Calculated properties

compound, symmetry, system, functional, remark, result, observed
tetragonal K2TaNbO6, #123, under uniaxial strain of +4.5% in the [100] direction, DFT-PBEsol, without LO-TO splitting, highest Γ-point phonon frequency 850 cm⁻¹, -
tetragonal TiInN2, #123, lattice fixed to that of HfTiN2, DFT-PBEsol, -, electronic DOS g(E_F) 0.375 states/eV per atom; average v_F 4.768 10⁵ m/s; arithmetic mean of the Voigt and Reuss shear moduli 127.5 GPa; aggregate Young's modulus Y (VRH) 332.6 GPa; elastic stiffness coefficient c11 454.1 GPa; elastic stiffness coefficient c12 177.6 GPa, -
T2-Mo5B2Si, -, -, WC, doubtful: it includes the strain energy of another functional's geometry, enthalpy of formation -0.44 eV atom⁻¹, -
Ca2AgPb, Amm2, -, DFT-PBEsol, -, enthalpy of formation -0.41 eV atom⁻¹, -
rhombohedral silver tantalate, #167, -, DFT-PBEsol, -, one-third of the trace of the high-frequency dielectric tensor 6.924; zero-frequency electronic refractive index (directional average) 2.631; signed birefringence (n_ε − n_ω) 0.003, -
RbBiF6, R-3, -, GW (G₀W₀@PBE), -, calculated smallest direct gap 6.872 eV, -
ilmenite-type LiNbO3, R-3, -, DFT-PBEsol, doubtful, electron band mass 2.09 m_e, -
monoclinic Nb4AsP3, #5, -, DFT-r2SCAN, -, DOS within ~0.4 eV of E_F 0.227 states/eV per atom, -
cubic gold, #225, -, optB88-vdW, -, elastic stiffness coefficient c44 24.77 GPa, C44 42 GPa (fcc)
sinoite (disilicon dinitride oxide), -, -, DFT-PBE, -, calculated E_gap 4.92 eV, -
cubic Sr2HfTiO6, #225, -, DFT-PBEsol, -, atomic volume 12.7 Å³/atom, -
rock-salt zirconium nitride, -, under uniaxial strain of +2% in the [110] direction, DFT-PBE, -, DOS within ~0.2 eV of E_F 0.327 states/eV per atom; average v_F 10.15 10⁵ m/s, -